First-principles data

Formula, Symmetry, Case, Method, Remark, Result
S in place of one Si atom 3.4 Å below the Si/Ti-terminated TiSi(210) surface, -, axes b < c < a, BEEF-vdW on rescaled rev-vdW-DF2 geometries, the same calculation in rev-vdW-DF2 missed its lab check on pure metals, "incorporation energy of S in place of Si (vs. gaseous H₂S less H₂ for S, crystalline Si for the removed atom) 0.30 eV; segregation energy ΔE_seg referenced to a like site 5.0 Å beneath the surface (negative values favour this site) -0.09 eV"
monoclinic hafnium(IV) oxide, P2₁/c, "N-Zr pair (N_O–Zr_Hf), charge +2, spin 1/2, on the O site with 3 Hf at a mean 2.08 Å, about C1 symmetry, nucleus: N with 1 O at 1.38 Å, 1 Zr at 2.15 Å and 1 Hf at 2.24 Å, part of the defect and with the most spin", r2SCAN on HSE06 geometries, -, e²Qq/h (¹⁴N) -6.92 MHz; N↑ − N↓ in the atom's Voronoi cell 0.763 electrons
Ge(100)-(2×1):H with H–Ge–Ge–H dimers, -, "Cl atom (in ClFH; bonded to H and F) of reacted ClF3 (split into ClF (on H) and 2 × F (on Ge)), coverage 0.78 per nm²", PBEsol ΔSCF on r2SCAN+rVV10 geometries, "other products may be lower; less sure, as electrons probably drifted into a level that the hole pulls down", "Cl 2p3/2 BE (vs. E_vac of the adsorbate-free surface, one-point calibration to experiment) 203.77 eV"
the reaction AlCl3* → AlCl2* + Cl* on Al/Sc-terminated Al3Sc(111) precovered with 7.7 Br per nm², -, 1.16 nm² cell, rev-vdW-DF2, this method missed its lab check on clean surfaces' barriers; the saddle has no imaginary mode on a rigid slab; it binds differently on the clean surface, "coverage-induced shift of the transition-state energy from its clean-surface value, both relative to the gas phase 2.29 eV"
rutile stannic oxide, -, "rhenium-for-tin substitution, N↑ − N↓ equivalent to 2 μB at q = +1 and 3 μB at q = 0", DD-r2SCAN, -, "generalized coordinate change ΔQ, charge states +1/0 1.33 amu^½ Å; maximum atomic displacement between charge states +1 and 0 0.10 Å"
"Nb_2 on TiN(111):NH, with NH in all sites of the next N layer", -, "lowest form found, unreacted with the surface", r2SCAN+rVV10, this method missed its lab check; rests on an intact structure that is metastable against reacting with the surface; an idealized termination, "island binding energy per atom with respect to well-separated adatoms (> 0 if bound) 0.26 eV; binding energy of one atom to the rest of the adsorbed cluster, relative to an isolated adatom (positive if bound) 0.52 eV; energy per atom relative to the bulk metal 2.10 eV; Eb = (E_slab + n E_atom − E_cluster/slab)/n 4.67 eV"
amorphous Al2O3 on amorphous In3GaZn2O8, -, "Ti on In's site with added H (charge +2; 1.9 Å into the amorphous In3GaZn2O8 from the interface; nearest its centre are O at 1.9 Å, H at 2.0 Å and Ti at 2.0 Å) in a stack", PBEsol on HSE06 geometries, atoms' shifts narrowly missed their lab check; one small model of the interface, defect-induced initial-state O 1s core-level shift for one atom 3.0 Å from the defect center 0.65 eV; defect-induced initial-state O 1s core-level shift for one atom 3.1 Å from the defect center 0.37 eV; defect-induced initial-state O 1s core-level shift for one atom 3.2 Å from the defect center 0.40 eV; defect-induced initial-state Al 2p core-level shift for one atom 3.5 Å from the defect center 0.49 eV; defect-induced initial-state O 1s core-level shift for one atom 3.9 Å from the defect center 0.76 eV; defect-induced initial-state Zn 2p core-level shift for one atom 4.4 Å from the defect center 0.30 eV
reaction AlH(CH3)2* → AlH(CH3)* + CH3* on Al/Ni-terminated NiAl(110) precovered with 2.4 dmap per nm², -, "1.64 nm² cell, dmap: 1-dimethylamino-2-propoxide", optB88-vdW//rev-vdW-DF2, "the same calculation in rev-vdW-DF2 missed its lab check on clean surfaces' barriers; the layer rearranges into a higher form than its reference, and a lower one may exist; an adsorbed state may be short-lived; the layer has a lower arrangement that the search missed", activation energy from the adsorbed reactant 0.81 eV